Simulation summary

Calculations on Be-alloyed rock-salt MgO containing 6 Be in place of Mg per 16 formula units (most stable configuration found, fully relaxed, P1 symmetry, pseudocubic a ≤ b ≤ c) with DFT (LDA) (remark: the same calculation in r2SCAN+rVV10 missed its lab check; the rock-salt cell is probably only metastable; the rock-salt cell is far from its ideal form) yield a soft TO mode frequency for E ∥ a of 443 cm-1, a soft phonon frequency for polarization along b of 638 cm-1, a wavenumber of the soft transverse optical phonon polarised along c of 177 cm-1, a soft-mode fraction of the ionic dielectric constant along a of 0.05, a fraction of the b-axis ionic permittivity due to the soft mode of 0.10 and a fraction of the c-axis ionic permittivity due to the soft mode of 0.18.

Calculations on anatase TiO2 with 1 S for O in 8 formula units (stress-free, space group P1, the ideal anatase cell's axes a ≤ b) with r2SCAN+rVV10 (remark: this method missed its lab check; functionals give different space groups; the cell is polar, so this may be a frozen ferroelectric's response) yield a soft TO mode frequency for E ∥ a of 156 cm-1, a soft phonon frequency for polarization along b of 60 cm-1, a wavenumber of the soft transverse optical phonon polarised along c of 125 cm-1, a soft-mode fraction of the ionic dielectric constant along a of 0.11, a fraction of the b-axis ionic permittivity due to the soft mode of 0.20 and a fraction of the c-axis ionic permittivity due to the soft mode of 0.10.

With r2SCAN+rVV10, we obtain for Be-alloyed rock-salt MgO containing 1 Be in place of Mg per 16 formula units ((001) film clamped to the lattice of VN, space group Cm, pseudocubic axes a ≤ b) (remark: this method missed its lab check; r2SCAN+rVV10 missed a lab check of how strain shifts anatase's soft mode) a soft TO mode frequency for E ∥ a of 500 cm-1, a soft phonon frequency for polarization along b of 500 cm-1, a wavenumber of the soft transverse optical phonon polarised along c of 356 cm-1, a soft-mode fraction of the ionic dielectric constant along a of 0.19, a fraction of the b-axis ionic permittivity due to the soft mode of 0.19 and a fraction of the c-axis ionic permittivity due to the soft mode of 0.26.

With r2SCAN+rVV10, we obtain for Ba-alloyed rock-salt MgO containing 2 Ba in place of Mg per 16 formula units (one quasi-random cell, stress-free, space group Fmm2, pseudocubic axes a ≤ b ≤ c) (remark: this method missed its lab check; the rock-salt cell is partly reconstructed) a soft TO mode frequency for E ∥ a of 342 cm-1, a soft phonon frequency for polarization along b of 288 cm-1, a wavenumber of the soft transverse optical phonon polarised along c of 288 cm-1, a soft-mode fraction of the ionic dielectric constant along a of 0.13, a fraction of the b-axis ionic permittivity due to the soft mode of 0.12 and a fraction of the c-axis ionic permittivity due to the soft mode of 0.12.

With DFT-PBEsol, we obtain for the 8-formula-unit anatase TiO2 cell containing 1 Ba_Ti and 2 F_O (lowest-energy configuration in the search, zero-stress geometry, symmetry P-42m, a ≤ b along the parent anatase axes) (remark: the same calculation in r2SCAN+rVV10 missed its lab check) a soft TO mode frequency for E ∥ a of 67 cm-1, a soft phonon frequency for polarization along b of 67 cm-1, a wavenumber of the soft transverse optical phonon polarised along c of 244 cm-1, a soft-mode fraction of the ionic dielectric constant along a of 0.14, a fraction of the b-axis ionic permittivity due to the soft mode of 0.14 and a fraction of the c-axis ionic permittivity due to the soft mode of 0.19.

Calculations on a Ruddlesden-Popper Sr2TiO4 supercell (4 f.u.) in which Hf replaces 1 of the Ti atoms (stress-free P4/m structure, axes of the undistorted Ruddlesden-Popper cell, a ≤ b) with DFT (LDA) (remark: the same calculation in r2SCAN+rVV10 missed its lab check) yield a soft TO mode frequency for E ∥ a of 111 cm-1, a soft phonon frequency for polarization along b of 111 cm-1, a wavenumber of the soft transverse optical phonon polarised along c of 216 cm-1, a soft-mode fraction of the ionic dielectric constant along a of 0.61, a fraction of the b-axis ionic permittivity due to the soft mode of 0.61 and a fraction of the c-axis ionic permittivity due to the soft mode of 0.13.

Calculations on anatase TiO2 with 1 Gd for Ti and 1 Ta for Ti in 8 formula units (lowest arrangement found, stress-free, space group P1, the ideal anatase cell's axes a ≤ b) with r2SCAN+rVV10 (remark: this method missed its lab check; the cell is polar, so this may be a frozen ferroelectric's response) yield a soft TO mode frequency for E ∥ a of 138 cm-1, a soft phonon frequency for polarization along b of 130 cm-1, a wavenumber of the soft transverse optical phonon polarised along c of 268 cm-1, a soft-mode fraction of the ionic dielectric constant along a of 0.21, a fraction of the b-axis ionic permittivity due to the soft mode of 0.16 and a fraction of the c-axis ionic permittivity due to the soft mode of 0.11.

With DFT-PBEsol, we obtain for perovskite SrTiO3 with 1 Ge for Ti in 4 formula units (stress-free, space group P4/m, pseudocubic axes a ≤ b ≤ c) (remark: the same calculation in r2SCAN+rVV10 missed its lab check; omits the quantum motion that keeps real SrTiO3 non-polar) a soft TO mode frequency for E ∥ a of 77 cm-1, a soft phonon frequency for polarization along b of 77 cm-1, a wavenumber of the soft transverse optical phonon polarised along c of 111 cm-1, a soft-mode fraction of the ionic dielectric constant along a of 0.89, a fraction of the b-axis ionic permittivity due to the soft mode of 0.89 and a fraction of the c-axis ionic permittivity due to the soft mode of 0.80.

Calculations on TiO2 in its rutile form ((111) film at -3% biaxial strain, space group Cm, the ideal rutile cell's axes a ≤ b) with r2SCAN+rVV10 (remark: this method missed its lab check; functionals disagree on how polar it is; the cell is polar, so this may be a frozen ferroelectric's response; r2SCAN+rVV10 missed a lab check of how strain shifts anatase's soft mode; undoped rutile TiO2 comes out much too soft) yield a soft TO mode frequency for E ∥ a of 62 cm-1, a soft phonon frequency for polarization along b of 62 cm-1, a wavenumber of the soft transverse optical phonon polarised along c of 62 cm-1, a soft-mode fraction of the ionic dielectric constant along a of 0.61, a fraction of the b-axis ionic permittivity due to the soft mode of 0.61 and a fraction of the c-axis ionic permittivity due to the soft mode of 0.59.

With r2SCAN+rVV10, we obtain for TiO2:Al,Ta (rutile, 4 Al_Ti + 4 Ta_Ti in 8 f.u.) (minimum-energy configuration among those sampled, fully optimized, P-421m symmetry, axes as in undistorted rutile, ordered a ≤ b) (remark: this method missed its lab check; undoped rutile TiO2 comes out much too soft) a soft TO mode frequency for E ∥ a of 132 cm-1, a soft phonon frequency for polarization along b of 132 cm-1, a wavenumber of the soft transverse optical phonon polarised along c of 359 cm-1, a soft-mode fraction of the ionic dielectric constant along a of 0.37, a fraction of the b-axis ionic permittivity due to the soft mode of 0.37 and a fraction of the c-axis ionic permittivity due to the soft mode of 0.76.

With DFT (LDA), we obtain for rutile TiO2 with 2 Al_Ti and 1 V_O per 16-f.u. cell (lowest arrangement found, (001) film at 0% biaxial strain, space group Fmm2, the ideal rutile cell's axes a ≤ b) (remark: the same calculation in r2SCAN+rVV10 missed its lab check; functionals disagree on whether it's polar; the cell is polar, so this may be a frozen ferroelectric's response; r2SCAN+rVV10 missed a lab check of how strain shifts anatase's soft mode; undoped rutile TiO2 comes out much too soft) a soft TO mode frequency for E ∥ a of 84 cm-1, a soft phonon frequency for polarization along b of 84 cm-1, a wavenumber of the soft transverse optical phonon polarised along c of 56 cm-1, a soft-mode fraction of the ionic dielectric constant along a of 0.38, a fraction of the b-axis ionic permittivity due to the soft mode of 0.38 and a fraction of the c-axis ionic permittivity due to the soft mode of 0.72.

Calculations on Ba-alloyed SrTiO3 perovskite with 1 Ba on the Sr sublattice per 8 formula units (stress-free, space group P1, pseudocubic axes a ≤ b ≤ c) with DFT (LDA) (remark: the same calculation in r2SCAN+rVV10 missed its lab check; functionals disagree on how polar it is; the cell is polar, so this may be a frozen ferroelectric's response; omits the quantum motion that keeps real SrTiO3 non-polar) yield a soft TO mode frequency for E ∥ a of 43 cm-1, a soft phonon frequency for polarization along b of 30 cm-1, a wavenumber of the soft transverse optical phonon polarised along c of 30 cm-1, a soft-mode fraction of the ionic dielectric constant along a of 0.87, a fraction of the b-axis ionic permittivity due to the soft mode of 0.19 and a fraction of the c-axis ionic permittivity due to the soft mode of 0.30.

With DFT-PBEsol, we obtain for Ba-alloyed SrTiO3 perovskite with 1 Ba on the Sr sublattice per 4 formula units ((001) film at -2% biaxial strain, space group Cmm2, pseudocubic axes a ≤ b) (remark: the same calculation in r2SCAN+rVV10 missed its lab check; for one orientation of the dopants; the cell is polar, so this may be a frozen ferroelectric's response; r2SCAN+rVV10 missed a lab check of how strain shifts anatase's soft mode; omits the quantum motion that keeps real SrTiO3 non-polar) a soft TO mode frequency for E ∥ a of 142 cm-1, a soft phonon frequency for polarization along b of 58 cm-1, a wavenumber of the soft transverse optical phonon polarised along c of 60 cm-1, a soft-mode fraction of the ionic dielectric constant along a of 0.12, a fraction of the b-axis ionic permittivity due to the soft mode of 0.30 and a fraction of the c-axis ionic permittivity due to the soft mode of 0.36.

Calculations on SrTiO3 (perovskite) ((110) film clamped to the lattice of SrVO3, space group Imma, pseudocubic axes a ≤ b) with DFT (LDA) (remark: the same calculation in r2SCAN+rVV10 missed its lab check; functionals disagree on whether it's polar; r2SCAN+rVV10 missed a lab check of how strain shifts anatase's soft mode; omits the quantum motion that keeps real SrTiO3 non-polar) yield a soft TO mode frequency for E ∥ a of 77 cm-1, a soft phonon frequency for polarization along b of 77 cm-1, a wavenumber of the soft transverse optical phonon polarised along c of 154 cm-1, a soft-mode fraction of the ionic dielectric constant along a of 0.13, a fraction of the b-axis ionic permittivity due to the soft mode of 0.86 and a fraction of the c-axis ionic permittivity due to the soft mode of 0.76.

Calculations on LaAlO3 (perovskite) (biaxially strained (001) film, ε = -2%, space group I4/mcm, pseudo-cubic frame with a ≤ b) with DFT-PBEsol (remark: the same calculation in r2SCAN+rVV10 missed its lab check; r2SCAN+rVV10 missed a lab check of how strain shifts anatase's soft mode) yield a soft TO mode frequency for E ∥ a of 189 cm-1, a soft phonon frequency for polarization along b of 189 cm-1, a wavenumber of the soft transverse optical phonon polarised along c of 190 cm-1, a soft-mode fraction of the ionic dielectric constant along a of 0.76, a fraction of the b-axis ionic permittivity due to the soft mode of 0.76 and a fraction of the c-axis ionic permittivity due to the soft mode of 0.76.

Calculations on nonstoichiometric perovskite CaTiO3 missing 1 Ti and 2 O per 8-formula-unit supercell (most stable configuration found, fully relaxed, P1 symmetry, pseudocubic a ≤ b ≤ c) with DFT-PBEsol (remark: the same calculation in r2SCAN+rVV10 missed its lab check; the cell is polar, so this may be a frozen ferroelectric's response) yield a soft TO mode frequency for E ∥ a of 83 cm-1, a soft phonon frequency for polarization along b of 83 cm-1, a wavenumber of the soft transverse optical phonon polarised along c of 103 cm-1, a soft-mode fraction of the ionic dielectric constant along a of 0.13, a fraction of the b-axis ionic permittivity due to the soft mode of 0.16 and a fraction of the c-axis ionic permittivity due to the soft mode of 0.30.

Calculations on Hf-alloyed SrTiO3 perovskite with 1 Hf on the Ti sublattice per 4 formula units ((001)-oriented film under 0% biaxial strain, space group P1, pseudocubic setting with a ≤ b) with DFT (LDA) (remark: the same calculation in r2SCAN+rVV10 missed its lab check; for one orientation of the dopants; the cell is polar, so this may be a frozen ferroelectric's response; its symmetry isn't settled; r2SCAN+rVV10 missed a lab check of how strain shifts anatase's soft mode; omits the quantum motion that keeps real SrTiO3 non-polar) yield a soft TO mode frequency for E ∥ a of 91 cm-1, a soft phonon frequency for polarization along b of 23 cm-1, a wavenumber of the soft transverse optical phonon polarised along c of 54 cm-1, a soft-mode fraction of the ionic dielectric constant along a of 0.15, a fraction of the b-axis ionic permittivity due to the soft mode of 0.23 and a fraction of the c-axis ionic permittivity due to the soft mode of 0.12.

With DFT (LDA), we obtain for TiO2:Al,Sb (rutile, 1 Al_Ti + 1 Sb_Ti in 16 f.u.) (lowest arrangement found, stress-free, space group Fmm2, the ideal rutile cell's axes a ≤ b) (remark: the same calculation in r2SCAN+rVV10 missed its lab check; the cell is polar, so this may be a frozen ferroelectric's response; undoped rutile TiO2 comes out much too soft) a soft TO mode frequency for E ∥ a of 71 cm-1, a soft phonon frequency for polarization along b of 71 cm-1, a wavenumber of the soft transverse optical phonon polarised along c of 86 cm-1, a soft-mode fraction of the ionic dielectric constant along a of 0.17, a fraction of the b-axis ionic permittivity due to the soft mode of 0.17 and a fraction of the c-axis ionic permittivity due to the soft mode of 0.19.

With DFT (LDA), we obtain for a (101) superlattice of rutile TiO2 and SiO2 (2 and 2 cation planes in turn, stress-free, space group P21/c, the ideal rutile cell's axes) (remark: the same calculation in r2SCAN+rVV10 missed its lab check; undoped rutile TiO2 comes out much too soft) a soft TO mode frequency for E ∥ a of 153 cm-1, a soft phonon frequency for polarization along b of 181 cm-1, a wavenumber of the soft transverse optical phonon polarised along c of 296 cm-1, a soft-mode fraction of the ionic dielectric constant along a of 0.17, a fraction of the b-axis ionic permittivity due to the soft mode of 0.22 and a fraction of the c-axis ionic permittivity due to the soft mode of 0.15.

With r2SCAN+rVV10, we obtain for SrTiO3 (perovskite, 4 f.u. cell, 1 La in place of Sr, 1 Al in place of Ti) (configuration: lowest energy found, film orientation: (001), biaxial strain: +2%, space group: P1, axes: pseudocubic with a ≤ b) (remark: this method missed its lab check; functionals disagree on how polar it is; for one orientation of the dopants; the cell is polar, so this may be a frozen ferroelectric's response; r2SCAN+rVV10 missed a lab check of how strain shifts anatase's soft mode; omits the quantum motion that keeps real SrTiO3 non-polar) a soft TO mode frequency for E ∥ a of 42 cm-1, a soft phonon frequency for polarization along b of 75 cm-1, a wavenumber of the soft transverse optical phonon polarised along c of 159 cm-1, a soft-mode fraction of the ionic dielectric constant along a of 0.30, a fraction of the b-axis ionic permittivity due to the soft mode of 0.66 and a fraction of the c-axis ionic permittivity due to the soft mode of 0.11.

With DFT-PBEsol, we obtain for the Ruddlesden-Popper phase Sr2HfO4 ((001) film under -2% biaxial strain, Pbca, axes of the ideal Ruddlesden-Popper cell with a ≤ b) (remark: the same calculation in r2SCAN+rVV10 missed its lab check; r2SCAN+rVV10 missed a lab check of how strain shifts anatase's soft mode) a soft TO mode frequency for E ∥ a of 83 cm-1, a soft phonon frequency for polarization along b of 83 cm-1, a wavenumber of the soft transverse optical phonon polarised along c of 168 cm-1, a soft-mode fraction of the ionic dielectric constant along a of 0.15, a fraction of the b-axis ionic permittivity due to the soft mode of 0.15 and a fraction of the c-axis ionic permittivity due to the soft mode of 0.16.

Calculations on rutile TiO2 with 1 Sr for Ti and 1 O vacancy in 16 formula units (lowest arrangement found, stress-free, space group Cm, the ideal rutile cell's axes a ≤ b) with DFT (LDA) (remark: the same calculation in r2SCAN+rVV10 missed its lab check; the rutile cell is partly reconstructed; the rutile cell can't hold a distortion that may lower it; the cell is polar, so this may be a frozen ferroelectric's response; undoped rutile TiO2 comes out much too soft) yield a soft TO mode frequency for E ∥ a of 68 cm-1, a soft phonon frequency for polarization along b of 68 cm-1, a wavenumber of the soft transverse optical phonon polarised along c of 67 cm-1, a soft-mode fraction of the ionic dielectric constant along a of 0.16, a fraction of the b-axis ionic permittivity due to the soft mode of 0.16 and a fraction of the c-axis ionic permittivity due to the soft mode of 0.45.

With DFT (LDA), we obtain for the Ruddlesden-Popper phase Sr3Ti2O7 ((001) film clamped to the lattice of LaNiO3, space group Ccce, the ideal Ruddlesden-Popper cell's axes a ≤ b) (remark: the same calculation in r2SCAN+rVV10 missed its lab check; r2SCAN+rVV10 missed a lab check of how strain shifts anatase's soft mode) a soft TO mode frequency for E ∥ a of 172 cm-1, a soft phonon frequency for polarization along b of 172 cm-1, a wavenumber of the soft transverse optical phonon polarised along c of 219 cm-1, a soft-mode fraction of the ionic dielectric constant along a of 0.16, a fraction of the b-axis ionic permittivity due to the soft mode of 0.16 and a fraction of the c-axis ionic permittivity due to the soft mode of 0.35.

With DFT-PBEsol, we obtain for perovskite SrTiO3 with 2 N for O and 1 O vacancy in 8 formula units (lowest arrangement found, stress-free, space group P1, pseudocubic axes a ≤ b ≤ c) (remark: the same calculation in r2SCAN+rVV10 missed its lab check; functionals disagree on whether it's polar; the cell is polar, so this may be a frozen ferroelectric's response; omits the quantum motion that keeps real SrTiO3 non-polar) a soft TO mode frequency for E ∥ a of 89 cm-1, a soft phonon frequency for polarization along b of 64 cm-1, a wavenumber of the soft transverse optical phonon polarised along c of 132 cm-1, a soft-mode fraction of the ionic dielectric constant along a of 0.12, a fraction of the b-axis ionic permittivity due to the soft mode of 0.64 and a fraction of the c-axis ionic permittivity due to the soft mode of 0.32.